Computed values

## ordered In0.5Al0.5S (Ima2, No. 46)
HSE results
computed band gap: 1.58 eV

## Ti7Pb (I4/mmm, No. 139)
r²SCAN results
density: 6.245 g/cm³
mean distance to the nearest neighbour: 2.865 Å
lattice constant a: 4.061 Å
lattice constant c: 17.48 Å
mean distance from the Pb site to its 12 nearest neighbours: 3.007 Å

## CaHfPb2O6 (F-43m, No. 216)
HSE06+BSE results
reflectance at 589 nm: 16.54 %
refractive index at 589 nm: 2.371

## CsCaSbCl6 (P312, No. 149), +1% biaxial strain in the (0001) plane
HSE results
strain normal to the (0001) plane: -1.404 %